Computed values

With GGA-PBEsol, we obtain for ZrCuGa (010) in Pnma, #62 (8.3 Å thick layer) a vacuum work function of 4.37 eV.
Calculations on Ti2Ge (101) in I4/mcm, #140 (7.8 Å thick layer) with SCAN+rVV10 yield a vacuum work function of 3.76 eV.
Calculations on BaPd2Au (11-20) in R-3m, #166 (11.6 Å thick layer) with GGA-PBEsol yield a vacuum work function of 3.76 eV.
Calculations on a slab model of the (110) surface of CaLa (thickness ≈ 10 Å, indexed as {100} in the underlying cubic cell) with r2SCAN meta-GGA yield a vacuum work function of 2.78 eV.
With r2SCAN meta-GGA, we obtain for β-Po (0001) (12.6 Å thick layer) a vacuum work function of 4.55 eV.
Calculations on the (001) surface of Sc6Ru5Ge in Immm (6.7 Å film) with r2SCAN meta-GGA yield a vacuum work function of 4.17 eV.
Calculations on Ti3Pd2 (110) in P4/mmm, #123 (4.0 Å thick layer) with GGA-PBEsol yield a vacuum work function of 4.07 eV.
With GGA-PBEsol, we obtain for RuIrPd (11-20) in P3m1, #156 (4.1 Å thick layer) a vacuum work function of 4.77 eV.
Calculations on CuAl2Se4 (101) in I-42m, #121 (4.8 Å thick layer) with SOGGA yield a vacuum work function of 5.79 eV.
With DFT-LDA, we obtain for RbCuFCl2 (100) in I4/mcm, #140 (7.3 Å thick layer) a vacuum work function of 6.51 eV.
With HSE06 hybrid DFT, we obtain for La2Ni3Si2 (001) in C2/m, #12 (5.9 Å thick layer) a vacuum work function of 3.48 eV.
With GGA-PBEsol, we obtain for Pd3In2Sb (110) in Cmcm, #63 (12.2 Å thick layer) a vacuum work function of 4.48 eV.
With r2SCAN meta-GGA, we obtain for Mn2Zn5 (001) in C2/c, #15 (10.2 Å thick layer) (remark: not the ground state) a vacuum work function of 3.88 eV.
Calculations on BaPt (11-20) in P63/mmc, #194 (10.0 Å thick layer) with HSE06 hybrid DFT yield a vacuum work function of 2.15 eV.
Calculations on Ta3Cr (110) in P4/mmm, #123 (4.5 Å thick layer) with MS0 yield a vacuum work function of 4.51 eV.
Calculations on In3Se4 (110) in C2/m, #12 (7.6 Å thick layer) with HSE06 hybrid DFT yield a vacuum work function of 4.35 eV.
Calculations on a (0001) film of Pt2Au (about 14 Å thick ({111} on the underlying cubic axes), with Ni for the outermost Pt) with GGA-PBEsol yield a vacuum work function of 5.01 eV.
With rVV10, we obtain for a two-dimensional (2D) nanosheet of Hf3TiTe8 in R-3m, #166 (3-layer) a vacuum work function of 4.98 eV.
With GGA-PBEsol, we obtain for a (10-10) film of FeGa2Al6 (about 12 Å thick (on the ordered crystal's own axes)) a vacuum work function of 4.34 eV.
Calculations on Ni8In (110) in I4/mmm, #139 (10.7 Å thick layer) with BEEF-vdW yield a vacuum work function of 4.99 eV.
Calculations on Mg2NbPd3 (101) in P4/mmm, #123 (5.6 Å thick layer) with GGA-PBEsol yield a vacuum work function of 3.89 eV.
Calculations on the (110) surface of ZrRhAs in F-43m (10.7 Å film) with GGA-PBEsol yield a vacuum work function of 3.93 eV.
With SCAN+rVV10, we obtain for AgCuZn2 (100) in I-4m2, #119 (9.3 Å thick layer) a vacuum work function of 4.42 eV.
Calculations on Y3PdIn2Al3 (10-10) in P-62m, #189 (6.2 Å thick layer) with DFT-LDA yield a vacuum work function of 3.17 eV.